Calculated properties

DFT-PBEsol gives the (10-10) facet of NiSn intermetallic (P6/mmm, #191) (10.6 Å thin film) a surface energy of 1.28 J/m².
hybrid DFT (HSE06) predicts that the (110) facet of Sc5Ni4Zn intermetallic (P4/mmm, #123) (8.9 Å thin film) (remark: doubtful: it includes the strain energy of another functional's geometry) has a surface energy of 1.33 J/m².
DFT (r2SCAN) predicts that α-nickel monosulfide(10-10) surface (8.8 Å thin film) has a surface energy of 0.56 J/m².
MACE-MPA-0 (machine-learned potential) gives the (110) facet of Ti3Au5 intermetallic (P4/mmm, #123) (7.2 Å thin film) a surface energy of 1.08 J/m².
AM05 predicts that Cs2SnBr4I2(100) surface (I4/mmm, #139) (4.0 Å thin film) (remark: doubtful: it includes the strain energy of another functional's geometry) has a surface energy of 0.08 J/m².
DFT (r2SCAN) gives the (110) facet of Au7Ag2In2 intermetallic (C2/m, #12) (6.2 Å thin film) (remark: doubtful: the cells may differ in a second way, such as a distortion that only some of them made, so their differences needn't come from the stated change) a surface energy of 0.85 J/m².
DFT (r2SCAN) predicts that Hf4CN(100) surface (I41md, #109) (3.8 Å thin film) has a surface energy of 2.42 J/m².
DFT (r2SCAN) gives ilmenite-type zinc metasilicate(11-20) surface (R-3, #148) (4.8 Å thin film) a surface energy of 1.30 J/m².
HISS gives the (110) facet of Fe5Ga intermetallic (C2/m, #12) (10.4 Å thin film) (remark: doubtful: it includes the strain energy of another functional's geometry) a surface energy of 1.86 J/m².
hybrid DFT (HSE06) gives the (100) surface of HgZn2S3 (Imm2) (7.8 Å film) a surface energy of 0.34 J/m².
r2SCAN+SOC predicts that the (10-10) facet of titanium rhodium arsenide (TiRhAs) (P-62m, #189) (5.6 Å thin film) (remark: doubtful: it includes the strain energy of another functional's geometry) has a surface energy of 1.96 J/m².
EAM (force field) gives the (10-11) surface of Pd4Ag (R-3m) (4.8 Å film) a surface energy of 1.60 J/m².
HISS predicts that L12-ordered CrPt3(311) surface (4.7 Å thin film) (remark: doubtful: it includes the strain energy of another functional's geometry) has a surface energy of 2.10 J/m².
DFT-PBEsol predicts that the (110) facet of vanadium tungsten germanide (VWGe4) (C2/m, #12) (6.1 Å thin film) has a surface energy of 1.85 J/m².
r2SCAN+SOC predicts that the (101) surface of AgF2 (I4/mcm) (6.1 Å film) has a surface energy of 0.35 J/m².
r2SCAN+D3(BJ) gives the (010) surface of CuInS2 (Pna21) (3.9 Å film) a surface energy of 0.61 J/m².
DFT (LDA) gives the (010) facet of bismuth gallium selenide (BiGaSe3) (P21/m, #11) (11.7 Å thin film) (remark: doubtful: it includes the strain energy of another functional's geometry) a surface energy of 0.30 J/m².
BLYP gives the (100) facet of Ti4Co intermetallic (I4/m, #87) (10.5 Å thin film) (remark: doubtful: it includes the strain energy of another functional's geometry) a surface energy of 1.51 J/m².
DFT (r2SCAN) predicts that Heusler MgPd2Sb(110) surface (11.4 Å thin film) has a surface energy of 0.77 J/m².
rMS-RPBEl predicts that the (0001) facet of V4Mo3 intermetallic (R-3m, #166) (6.2 Å thin film) (remark: doubtful: it includes the strain energy of another functional's geometry) has a surface energy of 3.28 J/m².
DFT (r2SCAN) predicts that the (110) facet of YScIrNi intermetallic (F-43m, #216) (9.2 Å thin film) has a surface energy of 1.34 J/m².
bond-order (force field) gives Cd5Se3Te2(010) surface (R3m, #160) (8.8 Å thin film) a surface energy of 0.64 J/m².
optB88-vdW predicts that the (10-10) facet of TaAu5 intermetallic (P-62m, #189) (8.5 Å thin film) (remark: doubtful: it includes the strain energy of another functional's geometry) has a surface energy of 1.63 J/m².
DFT-PBEsol gives BeZnGe2As4(100) surface (I-42m, #121) (13.8 Å thin film) a surface energy of 0.98 J/m².
hybrid DFT (HSE06) predicts that the (010) facet of magnesium vanadium oxide (MgVO3) (Cmcm, #63) (20.3 Å thin film) has a surface energy of 0.81 J/m².
hybrid DFT (HSE06) gives MgCd2SSe2(100) surface (Imm2, #44) (12.6 Å thin film) a surface energy of 0.39 J/m².
SevenNet-0 (machine-learned potential) gives the (010) facet of hafnium titanium iridium oxide (Hf2TiIrO8) (Cmm2, #35) (10.1 Å thin film) a surface energy of 0.82 J/m².
DFT (r2SCAN) gives LaSnSbO6(11-20) surface (P312, #149) (5.3 Å thin film) a surface energy of 1.29 J/m².
hybrid DFT (HSE06) gives the (11-20) surface of TiMo2RuN4 (P-3m1) (5.7 Å film) (remark: doubtful: it includes the strain energy of another functional's geometry) a surface energy of 2.26 J/m².
hybrid DFT (HSE06) gives the (100) facet of calcium iridium gallium silicide (CaIr2GaSi) (P4/nmm, #129) (4.1 Å thin film) (remark: doubtful: it includes the strain energy of another functional's geometry) a surface energy of 1.58 J/m².
DFT (r2SCAN) gives the (110) facet of Ti4VFe5 intermetallic (P4/mmm, #123) (8.2 Å thin film) (remark: doubtful) a surface energy of 2.28 J/m².
hybrid DFT (HSE06) gives the (010) facet of nickel gallium sulfide (Ni2GaS3) (Cc, #9) (10.8 Å thin film) (remark: doubtful: it includes the strain energy of another functional's geometry) a surface energy of 0.37 J/m².